| Compound | System | Theory | Remark | Distance between the attacked Si and the S of the molecule [angstrom] |
|---|---|---|---|---|
| organosilicate glass (SiCOH) with two methyl groups to three Si (modelled as Si27C18O45H54) | reaction Si-CH3 + H2S → Si-SH + CH4 of one molecule with one Si-CH3 bond, at one 1.84 Å bond picked as typical, with the attacked Si bonded to 3 O and 1 C, and the leaving C to 3 H and 1 Si at angles of 111°, 111° and 111° to the bond, in the product | r2SCAN+rVV10 | the glass is a bond-switching model | 2.12 |